First-principles data

Mo (Im-3m, cubic), cleavage fracture on a (100) plane decorated with Te_Mo substitutional defects, 2.52 Te atoms/nm² (1 per 4 primitive surface cells), charge-neutral supercell, cleaved between atomic layers 1.58 Å apart; PBEsol on rescaled r2SCAN geometries (remark: the same calculation in r2SCAN missed its lab check; may be of another magnetic state); change in the relaxed work of separation per Te atom (its segregation energy from the crystal to the new surface, negative if it embrittles): -3.45 eV; relative change in the relaxed work of separation (from the pure crystal's): -19.9 %